When CsFeCl4 (space group Pnma) is calculated with r2SCAN+U+rVV10, the b-axis electron effective mass is 37 m₀. We ran r2SCAN+rVV10 on rhombohedral Cs4Y3NpSe8 (space group No. 166) and found that its electron mass m* in the basal (ab) plane is 0.48 m₀ and its me*[001] is 0.62 m₀. When monoclinic C14H11NO3 (space group No. 4) is calculated with r2SCAN+rVV10, the b-axis electron effective mass is 7.5 m₀. We ran r2SCAN+U on monoclinic MgV4O8 (space group No. 5) and found that its b-axis electron effective mass is 3.2 m₀, its electron mass 4° off the a-axis is 4.1 m₀ and its me* (4° from c*) is 47 m₀. We ran r2SCAN+rVV10 on Gd2O2ICl (space group P4mm) and found that its electron mass m* in the basal (ab) plane is 3.4 m₀. When orthorhombic radium carbonate (space group No. 62) is calculated with DFT-r2SCAN, the me*[001] is 0.69 m₀, the b-axis electron effective mass is 0.84 m₀ and the a-axis electron effective mass is 1.1 m₀. We ran DFT-r2SCAN on trigonal sodium hexafluoroplatinate (space group No. 150) and found that its me*[001] is 22 m₀. We ran r2SCAN+rVV10 on orthorhombic Fr4HBr3 (space group No. 65) and found that its me*[001] is 0.59 m₀, its a-axis electron effective mass is 1.1 m₀ and its b-axis electron effective mass is 1.2 m₀. When monoclinic Li2MoO3(TeO3) (space group No. 14) is calculated with DFT-r2SCAN, the electron mass 17° off the a-axis is 2.9 m₀, the me* (17° from c*) is 5.2 m₀ and the b-axis electron effective mass is 27 m₀. We ran r2SCAN+rVV10 on monoclinic AgCdGaTe3 (space group No. 8) and found that its b-axis electron effective mass is 0.062 m₀, its conduction-band effective mass at 11° from the c axis is 0.10 m₀ and its electron mass in a direction 11° away from the perpendicular to the b–c plane is 0.11 m₀. When YAgSnS3 (space group P21/m) is calculated with DFT-r2SCAN, the b-axis electron effective mass is 0.58 m₀, the electron mass 3° off the a-axis is 0.60 m₀ and the me* (3° from c*) is 2.4 m₀. We ran r2SCAN+U+rVV10 on monoclinic TlMgMnBr5 (space group No. 15) and found that its effective mass of electrons at an angle of 7° to [101] is 0.90 m₀, its effective mass of electrons at an angle of 11° to [10−1] is 1.0 m₀ and its b-axis electron effective mass is 3.6 m₀. We ran r2SCAN+rVV10 on triclinic CdSb2H4F16 (space group No. 2) and found that its electron mass in a direction 5° away from the perpendicular to the b–c plane is 0.73 m₀, its effective mass of electrons at an angle of 5° to [011] is 0.76 m₀ and its effective mass of electrons at an angle of 23° to [01−1] is 0.85 m₀. We ran DFT-r2SCAN on RbPdCr2O8 (space group P-3) and found that its electron mass m* in the basal (ab) plane is 2.6 m₀. When rhombohedral Ge2TeSe (space group No. 166) is calculated with DFT-r2SCAN, the electron mass m* in the basal (ab) plane is 0.12 m₀ and the me*[001] is 0.22 m₀. When CuAu-ordered GaAlN2 is calculated with DFT-r2SCAN, the electron mass m* in the basal (ab) plane is 0.25 m₀ and the me*[001] is 0.33 m₀. When triclinic MgFe4(PO4)4 (space group No. 2) is calculated with r2SCAN+U, the a-axis electron effective mass is 9.4 m₀. When orthorhombic CsCdNpTe3 (space group No. 63) is calculated with r2SCAN+rVV10, the a-axis electron effective mass is 1.5 m₀, the me*[001] is 2.4 m₀ and the b-axis electron effective mass is 23 m₀. When YInMo2O8 (space group P-3m1) is calculated with r2SCAN+U, the electron mass m* in the basal (ab) plane is 1.1 m₀ and the me*[001] is 18 m₀. When rhombohedral SrU(BO3)2 (space group No. 148) is calculated with r2SCAN+U, the electron mass m* in the basal (ab) plane is 7.1 m₀ and the me*[001] is 38 m₀. When C16H18ClNO2S (space group P-1) is calculated with r2SCAN+rVV10, the conduction-band effective mass at 17° to the b direction is 6.0 m₀ and the effective mass of electrons at an angle of 19° to [011] is 12 m₀. We ran DFT-r2SCAN on monoclinic Na3BeO3 (space group No. 14) and found that its b-axis electron effective mass is 4.7 m₀, its me* (7° from c*) is 16 m₀ and its electron mass 7° off the a-axis is 48 m₀. We ran r2SCAN+U on tetragonal CaCdMnF6 (space group No. 102) and found that its electron mass m* in the basal (ab) plane is 0.57 m₀ and its me*[001] is 0.54 m₀. We ran r2SCAN+rVV10 on KPrS2 (space group R-3m) and found that its electron mass m* in the basal (ab) plane is 0.51 m₀ and its me*[001] is 0.72 m₀.